First-principles data

According to PBEsol, the (11-20) surface of hexagonal perovskite RbCoCl3 [P63/mmc] (10.4 Å film) has a net moment of 0.6 μB per atom.

At the r2SCAN+rVV10 level, the (10-11) surface of ScCr6Ge6 [P6/mmm] (7.6 Å film) (remark: doubtful: the cells may be in different spin or electronic states, so their differences needn't come from the stated change) shows a net moment of 0.5 μB per atom.

At the HSE06 level, a (110) slab of Cs2NaTiBr6 (~8 Å thick, outermost Br replaced by Cl) shows a net moment of 0.1 μB per atom.

According to HSE06, the (0001) facet of Fe3Ni [R-3m] (t_film = 5.7 Å) has a net moment of 2.5 μB per atom.

According to HISS, Rh5Ni4 [I4/mmm] has a net moment of 1.1 μB per atom.

At the HSE06+D3(BJ) level, HfVS2Se2 [Pm] (remark: doubtful: the cells may be in different spin or electronic states, so their differences needn't come from the stated change) shows a net moment of 0.2 μB per atom.

According to r²SCAN, the (11-20) surface of Ru2CoNi3 [P3m1] (6.5 Å film) has a net moment of 0.8 μB per atom.

At the v2-sregTM level, the (100) facet of TiAl3-type VPd3 (t_film = 5.7 Å) (remark: not the ground state) shows a net moment of 0.4 μB per atom.